{"compound": "Y4BiAs2Se", "space_group": "P2/m", "system": "neutral Y vacancy (next to 3 As, 2 Bi and 1 Se), 32-atom cell", "method": "HSE06 hybrid DFT", "electronic density of states near the Fermi level (within about 0.4 eV) [states/eV per atom]": 0.143}
{"compound": "tetragonal Ni2AuCu", "space_group": "I-4m2", "system": "(100) face, thickness t = 3.7 Å", "method": "DFT-LDA", "electronic density of states near the Fermi level (within about 0.2 eV) [states/eV per atom]": 1.400, "spin polarization around the Fermi energy [%]": -61.52, "maximum atom-resolved spin moment [μB]": 0.450}
{"compound": "tetragonal CuInSn", "space_group": "P4/nmm", "method": "HSE06 hybrid DFT", "electronic density of states near the Fermi level (within about 0.2 eV) [states/eV per atom]": 0.319}
{"compound": "monoclinic Ga2Al3As5", "space_group": "C2", "system": "neutral aluminum-site vacancy (site 1 of 2), 40-atom host supercell, chemical potentials taken from the elemental phases", "method": "r2SCAN+D3(BJ)-ATM", "remark": "doubtful: it includes the strain energy of another functional's geometry", "ΔE_f [eV]": 4.54}
{"compound": "orthorhombic Mg3NiO4", "space_group": "Cmmm", "method": "rigid-ion Morse (force field)", "B_0 [GPa]": 174}
{"compound": "zircon-type ScVO4", "space_group": "I41/amd", "system": "P substituting for V, 1 in 6", "method": "r2SCAN meta-GGA", "ΔE_sub [eV]": 0.01}
{"compound": "trigonal KCrOsO6", "space_group": "P312", "system": "(11-20) face, thickness t = 10.2 Å", "method": "DFT (PBEsol)", "remark": "not the ground state", "maximum atom-resolved spin moment [μB]": 1.586}
{"compound": "CdSnGe2O6", "space_group": "C2/c", "system": "(001) surface, 10.5 Å film", "method": "BLYP", "remark": "doubtful: it includes the strain energy of another functional's geometry", "surface formation energy [J/m2]": 0.21}
{"compound": "tetragonal FeNiZn2", "space_group": "P4/mmm", "method": "PBEsol+DMFT", "largest persistent d-electron local moment in the paramagnet [μB]": 2.023, "largest instantaneous d-electron local moment [μB]": 2.401}
{"compound": "monoclinic Y4Ir4Ga", "space_group": "C2/m", "system": "neutral iridium-site vacancy (10-fold site), 27-atom host supercell, chemical potentials taken from the elemental phases", "method": "BEEF-vdW", "remark": "doubtful: it includes the strain energy of another functional's geometry", "ΔE_f [eV]": 1.54}
{"compound": "monoclinic CsLiPbSe2", "space_group": "C2/m", "system": "(110) face, thickness t = 8.6 Å", "method": "HSE06 hybrid DFT", "mean nearest-neighbour distance [Å]": 2.749, "vertical distance between the film's topmost and bottommost nuclei [Å]": 6.932, "shortest interatomic distance [Å]": 2.463}
{"compound": "cubic SrCaRuH6", "space_group": "F-43m", "method": "HSE06 hybrid DFT", "cell volume per atom [A^3/atom]": 11.2}
{"compound": "orthorhombic Zr2S", "space_group": "Cmcm", "method": "HSE06 hybrid DFT", "calculated bandgap [eV]": 0.00}
{"compound": "L21 CrCo2Ge", "method": "HSE06 hybrid DFT", "electronic density of states near the Fermi level (within about 0.2 eV) [states/eV per atom]": 0.291, "spin polarization around the Fermi energy [%]": 66.53, "maximum atom-resolved spin moment [μB]": 2.337}
{"compound": "tetragonal Be2Zn3SSe4", "space_group": "I-4m2", "method": "DFT (PBEsol)", "cell volume per atom [A^3/atom]": 19.5}
{"compound": "rhombohedral InGa5P6", "space_group": "R3", "system": "neutral antisite indium on the gallium sublattice (site 1 of 3), 24-atom host supercell, chemical potentials taken from the elemental phases", "method": "optB88-vdW", "remark": "doubtful: it includes the strain energy of another functional's geometry", "ΔE_f [eV]": 0.68}
{"compound": "In6GaAs7", "space_group": "R3m", "system": "Ge substituting for As (site 4 of 7), 4.76% Ge", "method": "r2SCAN+D3(BJ)", "calculated E_gap (HOMO-LUMO) [eV]": 0.000}
{"compound": "Zr4GaAl", "space_group": "P4/mcc", "system": "Zn substituting for Ga, 1 in 4", "method": "DFT (PBEsol)", "ΔE_sub [eV]": 1.08}
{"compound": "beta-CaB4O7", "system": "antimony at the calcium position, site fraction 1/4", "method": "HSE06 hybrid DFT", "lattice constant a [Å]": 10.68, "lattice parameter b [Å]": 4.395, "c-axis length [Å]": 4.208, "average distance from the dopant site to its 5 nearest neighbors [Å]": 2.433, "change in average atomic volume [%]": 1.875}
{"compound": "BaMgS2", "space_group": "Pnma", "system": "(100) surface, 3.6 Å film", "method": "r2SCAN+SOC", "IP [eV]": 4.88}
{"compound": "tetragonal VRhNiZn", "space_group": "P4mm", "system": "(110) face, thickness t = 3.8 Å", "method": "DFT (PBEsol)", "workfunction [eV]": 4.61}
{"compound": "CaInO2Cl", "space_group": "C2/m", "method": "r2SCAN meta-GGA", "formation energy per atom [eV atom⁻¹]": -2.38}
{"compound": "monoclinic LaZnF5", "space_group": "C2/c", "system": "neutral native zinc interstitial, 28-atom host supercell, chemical potentials taken from the elemental phases", "method": "HSE06 hybrid DFT", "ΔE_f [eV]": 2.26}
{"compound": "orthorhombic ZnPbAsSb", "space_group": "I2_12_12_1", "method": "DFT (PBEsol)", "electronic density of states near the Fermi level (within about 0.4 eV) [states/eV per atom]": 0.194}
{"compound": "orthorhombic AuAg4In7", "space_group": "Amm2", "system": "neutral boron at an interstitial site, 24-atom supercell", "method": "r2SCAN meta-GGA", "maximum host-atom displacement [Å]": 0.293}
{"compound": "Sr2BiF2", "space_group": "I4/mmm", "system": "(101) surface, 11.6 Å film", "method": "r2SCAN meta-GGA", "remark": "doubtful", "electronic density of states near the Fermi level (within about 0.2 eV) [states/eV per atom]": 0.123}
{"compound": "rhombohedral Ag2Ga3Al6", "space_group": "R-3m", "system": "cadmium at the gallium position (site 1 of 2), site fraction 1/12", "method": "r2SCAN meta-GGA", "ΔE_sub [eV]": 0.34}
{"compound": "La5Sn3O", "space_group": "P63/mcm", "system": "Mn substituting for Sn, 1 in 12", "method": "DFT (PBEsol)", "electronic density of states near the Fermi level (within about 0.4 eV) [states/eV per atom]": 0.781, "spin polarization around the Fermi energy [%]": -6.20, "net spin magnetic moment per cell [μB]": 1.754, "maximum atom-resolved spin moment [μB]": 3.418}
{"compound": "InGa2B2P5", "space_group": "R3m", "system": "(11-20) surface, 5.4 Å film", "method": "HSE06 hybrid DFT", "remark": "doubtful: the cells may differ in a second way, such as a distortion that only some of them made, so their differences needn't come from the stated change", "surface formation energy [J/m2]": 0.47}
{"compound": "orthorhombic Y2RuIr3Si4", "space_group": "C222", "system": "aluminum at the silicon position (site 2 of 3), site fraction 1/12", "method": "HSE06 hybrid DFT", "electronic density of states near the Fermi level (within about 0.4 eV) [states/eV per atom]": 0.389}
{"compound": "alpha-ZrI2", "space_group": "P21/m", "system": "sheet, 4 layers", "method": "rVV10", "IP [eV]": 4.12}
{"compound": "rhombohedral ScI3", "space_group": "R-3", "system": "ultrathin sheet, 2-layer", "method": "HSE06+D3", "calculated bandgap [eV]": 3.26}